* TiAl (titanium aluminide) [P4/mmm, #123], L1₀ structure, shear on the (111) plane in the [11$\bar{2}$] direction, all other stress components relaxed: r2SCAN (remark: run without spin, though a magnetic state lies lower at the highest stress) lowest phonon frequency (over a small supercell's wavevectors without the translations, negative if imaginary, at 10.5% shear strain) 2.46 THz
* Cl loss from SiHCl$_{3}$* to give SiHCl$_{2}$* and Cl* on the Si-terminated (112) facet of tetragonal-phase MoSi$_{2}$ already carrying 6.5 Br adatoms per nm², surface cell area 1.24 nm²: optB88-vdW//rev-vdW-DF2 (remark: the same calculation in rev-vdW-DF2 missed its lab check on clean surfaces' barriers; the surface itself rearranges; the layer rearranges into a lower form than its reference; the layer has a lower arrangement that the search missed; the barrier may be too high, as the path starts above the reactants' lowest state; counts from the reactant's rearranged layer; the top may be too high, as its layer is in a higher form than the reactant's) activation barrier from the adsorbed reactant 2.28 eV